According to r²SCAN, Ir2Si3S3 (R-3) has a theoretical density of 6.88 g cm⁻³, a decomposition energy (negative if stable) of 2 meV per atom and an E_coh of 5.37 eV per atom. According to r²SCAN, Al4VTi (I4_1md) has a theoretical density of 3.81 g cm⁻³, an E_coh of 4.31 eV per atom and a DOS at EF of 0.56 per eV per atom. According to r²SCAN, Cu3LaO6 (P2_1/c) has a theoretical density of 5.85 g cm⁻³, a decomposition energy (negative if stable) of 19 meV per atom and an E_coh of 4.70 eV per atom. At the r²SCAN level, AgLi2Na2Cl5 (Immm) shows a theoretical density of 2.89 g cm⁻³, a decomposition energy (negative if stable) of 16 meV per atom and an E_coh of 3.25 eV per atom. According to r2SCAN+rVV10, SnAlAsO4 (P2_1/m) has a theoretical density of 4.60 g cm⁻³, a decomposition energy (negative if stable) of 170 meV per atom and an E_coh of 5.12 eV per atom. At the r²SCAN level, W3B (R-3c) shows a theoretical density of 16.87 g cm⁻³, a decomposition energy (negative if stable) of 312 meV per atom, an E_coh of 7.41 eV per atom and a DOS at EF of 0.60 per eV per atom. At the r²SCAN level, Ca2Cu5N3 (Pmm2) shows a theoretical density of 4.94 g cm⁻³, a decomposition energy (negative if stable) of 47 meV per atom, an E_coh of 4.15 eV per atom and a DOS at EF of 0.12 per eV per atom. At the r²SCAN level, SrCaLu2O5 (P21/m) shows a theoretical density of 7.26 g cm⁻³ and an E_coh of 6.48 eV per atom. According to r²SCAN, Sn2Ru3Mn3Ge (P-62m) has a theoretical density of 8.99 g cm⁻³, an E_coh of 4.50 eV per atom and a DOS at EF of 0.40 per eV per atom. At the r²SCAN level, InB (P-1) shows a theoretical density of 5.77 g cm⁻³ and an E_coh of 4.25 eV per atom. According to r2SCAN+U, pyrochlore-type WO3 has a theoretical density of 5.72 g cm⁻³ and a decomposition energy (negative if stable) of 46 meV per atom. Measurements on WO3 (monoclinic, P21/c) find a density of 7.2 g/cm³. At the r2SCAN+rVV10 level, AuMnTiP (P4/nmm) shows a theoretical density of 9.55 g cm⁻³, a decomposition energy (negative if stable) of 93 meV per atom, an E_coh of 4.69 eV per atom and a DOS at EF of 0.44 per eV per atom. At the r²SCAN level, Bi4IrO9 (R3) shows a theoretical density of 9.91 g cm⁻³ and an E_coh of 3.98 eV per atom. According to r²SCAN, Be3NiO5 (Cmc21) has a theoretical density of 4.08 g cm⁻³, a decomposition energy (negative if stable) of 168 meV per atom, an E_coh of 5.48 eV per atom and a DOS at EF of 0.12 per eV per atom. According to r²SCAN, Ag4GaVO6 (Pmn21) has a theoretical density of 6.19 g cm⁻³. According to r2SCAN+rVV10, LiFeSe2 (P3m1) has a theoretical density of 4.03 g cm⁻³, a decomposition energy (negative if stable) of 116 meV per atom and an E_coh of 3.64 eV per atom.